First-principles data

Mo2Nb2O11 (R-3m, No. 166), tantalum-for-molybdenum substitution, 1/4 substitution / r²SCAN+D3(BJ)-ATM / energy of substitution 0.07 eV
AgHg2AlTe4 (I-42m), Au substituting for Hg, 1 in 8 / r2SCAN / energy of substitution 0.75 eV
Zr3TiN (R-3m), C substituting for N, 1 in 7 / GAM / energy of substitution 2.18 eV
CuS3ScSn (P21/m, No. 11), cadmium-for-copper substitution, 1/6 substitution / r²SCAN+rVV10+SOC (remark: doubtful: it includes the strain energy of another functional's geometry) / energy of substitution 1.37 eV
Ga3PAsSb (P-4m2), Bi substituting for As, 1 in 4 / SevenNet-0 (machine-learned potential) / energy of substitution 1.04 eV
ordered Mg0.25Zn0.75Cu (P4/mmm, No. 123), indium-for-zinc substitution (site 3 of 3), 1/12 substitution / HSE06 / energy of substitution 0.24 eV
silver thioarsenate (Ag3AsS4) (Pmn21, No. 31), niobium-for-silver substitution (site 2 of 2), 1/12 substitution / r2SCAN / energy of substitution -1.81 eV
WFeIr6 (P4/mmm), Pt substituting for Ir (site 2 of 2), 1 in 24 / HSE06 (remark: doubtful: it includes the strain energy of another functional's geometry) / energy of substitution -0.19 eV
CsAuH3 (I4/mmm), Ba substituting for Cs, 1 in 6 / PET-OMat-S (machine-learned potential) / energy of substitution -0.61 eV
CuPd4Sn3Sr2 (P-4m2, No. 115), platinum-for-palladium substitution (site 1 of 3), 1/16 substitution / r2SCAN / energy of substitution -0.22 eV
Cu3AsS4 (I-42m), Sn substituting for Cu (site 1 of 2), 1 in 12 / r²SCAN+rVV10 / energy of substitution 1.03 eV
Ge4Ni6Pt (P3m1, No. 156), indium-for-germanium substitution (site 1 of 4), 1/12 substitution / HSE06 / energy of substitution 0.02 eV